{"compound": "SnGeSi", "space_group": "P3m1, No. 156", "system": "arsenic substituting for germanium (site 4 of 4), 8.33% As substitution", "method": "optB88-vdW", "remark": "doubtful", "total magnetization of the cell [Bohr magnetons]": 0.250, "maximum spin magnetic moment on a single atom [Bohr magnetons]": 0.022}
{"compound": "wurtzite InP", "space_group": "P63mc", "system": "Ge substituting for In, 1 in 18", "method": "DFT-PBE", "remark": "doubtful", "total magnetization of the cell [Bohr magnetons]": 0.225, "maximum spin magnetic moment on a single atom [Bohr magnetons]": 0.024}